Calculated properties

Crystal, Symmetry, System, Functional, Remark, Result
wurtzite BeO, P63mc, "B on Be's site next to F on O's site, charge 0, atom: O with 1 B at 1.45 Å and 2 Be at 1.59 to 1.60 Å, 1.5 Å from the defect", HSE06 ΔSCF on r²SCAN geometries, such values missed their lab check, O 1s BE shift vs. pristine crystal -0.60 eV
wet-etch step cleaving the Si-H bond of SiH2(GeH3)-H (SiGe cluster model) with OH⁻ and N(CH3)4⁺ in water, -, "3 further explicit waters, etchant at 1 mol/L, its parts already together, associative path", LC-ωPBE-D3(BJ)/SMD//B3LYP-D4, this method missed its lab check; the change with temperature is unreliable, log10 of the pseudo-first-order Eyring rate constant per bond in s⁻¹ at 80 °C and 1 mol/L preassociated etchant 0.1